Calculated properties

Task: estimate the DD-PBE0 on HSE06 geometries result for a complex of a Lu-on-Hf substitution and a Ta-on-Hf substitution in m-HfO2 (charge +1, spin 1/2, about C1 symmetry, nucleus: Hf with 7 O at 2.03 to 2.29 Å, 2.14 Å from the atom with the most spin).
Answer: Voronoi spin population of the atom -0.014 electrons

Task: estimate the r2SCAN molecular dynamics result for the recoil ejection of MoF from the surface of ML MoS2:F (F in place of S, 2.9 per nm²) (14.24 eV recoil along the outward surface normal applied to MoF as a unit, bridging ligands included, 5 Mo-S and 1 F-Mo surface bonds, Mo 1.53 Å beneath the topmost atom, 1.40 nm² supercell, T = 0 K, single MD trajectory).
Answer: MoF center-of-mass kinetic energy along the surface normal at 117.69 fs 2.94 eV, MoF center-of-mass kinetic energy along the surface normal at 142.1 fs 2.19 eV, MoF center-of-mass kinetic energy along the surface normal at 168.25 fs 1.44 eV, MoF center-of-mass kinetic energy along the surface normal at 204.14 fs 0.92 eV and MoF center-of-mass kinetic energy along the surface normal at 249.91 fs 0.63 eV

Task: estimate the G0W0@ωB97X-D3(BJ)//ωB97X-D3(BJ) result for gaseous FeCl2(CO) (name: carbonyldichloroiron) (remark: not checked against measurements).
Answer: BE of occupied level 13 (levels counted from the highest, degeneracies grouped) 15.0 eV, BE of occupied level 14 (levels counted from the highest, degeneracies grouped) 16.9 eV, BE of occupied level 15 (levels counted from the highest, degeneracies grouped) 17.3 eV, BE of occupied level 16 (levels counted from the highest, degeneracies grouped) 18.4 eV, BE of occupied level 17 (levels counted from the highest, degeneracies grouped) 21.2 eV and BE of occupied level 18 (levels counted from the highest, degeneracies grouped) 24.3 eV

Task: estimate the r2SCAN+rVV10 result for a freestanding (111)-oriented Hf0.5Zr0.5O2 thin film 10 cation layers thick, cut from the ferroelectric orthorhombic Pca2_1 phase (polarization along c, alternating Hf and Zr planes, 1 F⁻ adsorbed on the positive surface and as many O replaced by F on the negative surface per 45 Å² cell) (remark: not checked against measurements).
Answer: cation interlayer relaxation Δd_1,2 vs. bulk (counted from the P+ surface) 0.2 %, cation interlayer relaxation Δd_2,3 vs. bulk (counted from the P+ surface) -0.2 %, cation interlayer relaxation Δd_3,4 vs. bulk (counted from the P+ surface) -0.1 %, cation interlayer relaxation Δd_4,5 vs. bulk (counted from the P+ surface) 0.0 %, cation interlayer relaxation Δd_5,6 vs. bulk (counted from the P+ surface) -0.1 % and cation interlayer relaxation Δd_6,7 vs. bulk (counted from the P+ surface) 0.0 %